Calculated properties

AM05 run on CaGa2SiN4 (I-42m) finished: conduction-band effective mass = 0.23 mₑ
r²SCAN run on orthorhombic MgPb4Se5 (magnesium lead selenide) (Immm, no. 71) finished: conduction-band effective mass = 0.20 mₑ
mBJ run on tetragonal Cs2CaCdSb2 (cesium calcium cadmium antimonide) (P-4m2, no. 115) finished: conduction-band effective mass = 0.23 mₑ
N12 run on monoclinic Li2InRhO4 (lithium indium rhodium oxide) (P2/m, no. 10) finished: conduction-band effective mass = 1.02 mₑ
r²SCAN run on CdZn3Se3Te (Cm) finished: conduction-band effective mass = 0.12 mₑ
GGA-PBEsol run on orthorhombic ScInZnSe3 (scandium indium zinc selenide) (Cmcm, no. 63) (remark: doubtful) finished: conduction-band effective mass = 0.73 mₑ
GGA-PBEsol run on monoclinic HfZnNa2SeS3 (Cm, no. 8) finished: conduction-band effective mass = 0.65 mₑ
TASK run on CrCdAlF6 (P312) finished: conduction-band effective mass = 2.52 mₑ
TASK run on triclinic Ga2Li2SeSTe2 (P1, no. 1) (remark: doubtful) finished: conduction-band effective mass = 0.69 mₑ
GGA-PBEsol run on triclinic SnZn2SiSbAs3 (P1, no. 1) (remark: doubtful: the gap is so narrow that the bands may be inverted) finished: conduction-band effective mass = 0.03 mₑ
GGA-PBEsol run on orthorhombic Ga3AlP2AsSb (Pmm2, no. 25) (remark: doubtful) finished: conduction-band effective mass = 0.11 mₑ
MS1 run on monoclinic Ag2La2Ba2SeS5 (Cm, no. 8) finished: conduction-band effective mass = 0.32 mₑ
LDA run on H2AlI5 (P1) finished: conduction-band effective mass = 0.73 mₑ
GGA-PBEsol run on rhombohedral InGa4P5 (indium gallium phosphide) (R3m, no. 160) finished: conduction-band effective mass = 0.13 mₑ
r²SCAN run on monoclinic ScGe2SbS5 (Cm, no. 8) finished: conduction-band effective mass = 0.38 mₑ
GGA-PBEsol run on tetragonal K2RbAgOI2 (I4mm, no. 107) finished: conduction-band effective mass = 0.37 mₑ
HSE06 run on monoclinic SnPb2MgTeS3 (Pm, no. 6) (remark: doubtful) finished: conduction-band effective mass = 0.23 mₑ
r²SCAN+D3(BJ)-ATM run on monoclinic Ga3In3Sb2AsP3 (Cm, no. 8) finished: conduction-band effective mass = 0.07 mₑ
r²SCAN run on trigonal Fr6Te2SeS (P3, no. 143) (remark: doubtful) finished: conduction-band effective mass = 0.68 mₑ
r²SCAN run on tetragonal GaAlAs2O8 (I-4m2, no. 119) finished: conduction-band effective mass = 0.29 mₑ
GGA-PBEsol run on rhombohedral Rb2AuF (rubidium gold fluoride) (R-3m, no. 166) finished: conduction-band effective mass = 0.43 mₑ
GGA-PBEsol run on tetragonal PbMg2SiP4 (I-4, no. 82) finished: conduction-band effective mass = 0.34 mₑ
r²SCAN+SOC run on trigonal Pd3PtAg2S6 (palladium platinum silver sulfide) (P-3m1, no. 164) (remark: doubtful) finished: conduction-band effective mass = 0.29 mₑ
GGA-PBEsol run on trigonal CsScSe2 (cesium scandium selenide) (P-3m1, no. 164) finished: conduction-band effective mass = 0.54 mₑ
GGA-PBEsol run on FrCs4HBr4 (I4/m) finished: conduction-band effective mass = 0.61 mₑ
PBEsol+D3(BJ) run on NaICl2 (P63/mmc) finished: conduction-band effective mass = 0.51 mₑ
mBEEF run on monoclinic Au3AgBr3I (Cm, no. 8) (remark: doubtful) finished: conduction-band effective mass = 0.81 mₑ
r²SCAN+D3(BJ) run on monoclinic Bi2P2Te4IBr3 (Cm, no. 8) finished: conduction-band effective mass = 0.39 mₑ
r²SCAN run on orthorhombic CaAlGaTe4 (calcium aluminum gallium telluride) (Ama2, no. 40) finished: conduction-band effective mass = 0.28 mₑ
GGA-PBEsol run on rhombohedral Zn4Cd4S5Se3 (R3m, no. 160) finished: conduction-band effective mass = 0.11 mₑ
r²SCAN run on Li2O (Fm-3m), +3% uniaxial strain along [111] finished: conduction-band effective mass = 0.52 mₑ
GGA-PBEsol run on AcAgOTe (P4/nmm) finished: conduction-band effective mass = 0.17 mₑ